First-principles data

At the DFT-LDA level, the (001) surface of rock-salt ScN (space group Fm-3m) (6.8 Å film) shows a specific surface energy of 1.52 J/m^2.
According to PET-MAD-S 1.6 (machine-learned potential), thallium(I) metavanadate (space group Pbcm) has a mean atomic volume of 16.7 Å³ per atom.
At the rSCAN level, Ba2SrTi3O9 (space group Cmmm) (remark: doubtful) shows a hole conductivity effective mass (directional harmonic mean) of 1.219 mₑ.
According to DFT (PBEsol), a (100)-oriented surface of HfTi₂ (space group C2/m) (7.3 Å film) has a density of states within about 0.2 eV of the Fermi energy of 1.788 states/eV per atom.
According to r2SCAN meta-GGA, a (110)-oriented surface of RuPtAuCu (space group Pmm2) (9.0 Å film) (remark: doubtful: it includes the strain energy of another functional's geometry) has a specific surface energy of 1.58 J/m^2.
According to r2SCAN meta-GGA, a (112̄0)-oriented surface of Ga₂NP (space group R3m) (7.0 Å film) has an E_vac − E_CBM of 4.20 eV.
At the DFT (PBEsol) level, a F_{O} center (site 1 of 6) in La₃YO₆ (space group Pm) (8.33% F) shows an a-axis lattice constant of 5.964 angstrom, a cell parameter along the b axis of 3.898 angstrom, a unit cell dimension c of 6.634 angstrom, a mean dopant–neighbour distance over the 4 closest atoms of 2.427 angstrom and a change in cell volume per atom of 0.830 %.
According to LAK, a C_{N} center (site 3 of 6) in GaAlN₂ (space group P1) (1 in 12) (remark: doubtful: it includes the strain energy of another functional's geometry) has a substitutional energy of 4.66 eV.
At the r2SCAN meta-GGA level, Sc3Al2InN6 (space group Cm) shows an average distance from Sc to its 6 nearest neighbors of 2.230 angstrom and an average distance from Al to its 6 nearest neighbors of 2.137 angstrom.
According to SCAN, Ge substituting for Al (next to 9 Al and 3 Cu) in CuAl3 (space group C2/m) (1 in 27) (remark: doubtful: it includes the strain energy of another functional's geometry) has a substitutional energy of 0.46 eV.
At the DFT (PBEsol) level, a (11-20) film of AlCu (about 10 Å thick, with Ga for the outermost Al) shows a density of states within about 0.2 eV of the Fermi energy of 0.300 states/eV per atom.
At the r2SCAN meta-GGA level, a Zr_{Li} center in LiMg₇ (space group P6̄m2) (16.7% Zr) shows an a-axis lattice constant of 6.335 angstrom, a unit cell dimension c of 5.122 angstrom, a mean dopant–neighbour distance over the 12 closest atoms of 3.155 angstrom and a change in cell volume per atom of 0.562 %.